Al8P5As3 in Amm2, Amm2 order with 38% unlike pairs by HISS -> calculated direct band gap 2.466 eV
C22H14N2 in P21/c, 1 GPa by r2SCAN+rVV10 (remark: doubtful) -> hole effective mass (harmonic mean over directions) 2.209 mₑ
RbLiSe in P4/nmm, -1.2% uniaxial strain along [100] by PET-OMat-S+D3(BJ) (machine-learned potential) (remark: without LO-TO splitting) -> highest optical phonon frequency at Γ 362 cm⁻¹
CdZrN2 in P3m1, on the lattice of ZnZrN2 by PBEsol -> electron band mass 0.42 mₑ
Cr7V in P4/mmm by HSE06 -> calculated bandgap 0.00 eV
As4Cd2InV in I-4, (001) biaxial strain, ε = -0.75% by PET-OMat-S (machine-learned potential) -> elastic strain energy 0.557 meV atom⁻¹, average in-plane stress (tensile positive) -0.391 GPa
Cu7Pd3 in C2/m, ε_[001] = -1.2%, uniaxial by MEAM (force field) -> elastic strain energy 0.850 meV atom⁻¹, uniaxial tensile stress (negative in compression) -1.922 GPa
N2TeU2 in I4/mmm, [100]–[001] shear strain: +3.6% by BEEF-vdW -> calculated bandgap 0.00 eV